{"formula": "AlLaS₃", "sg": "R3̄c, rhombohedral", "xc": "LDA", "electron effective mass m* [mₑ]": 0.74}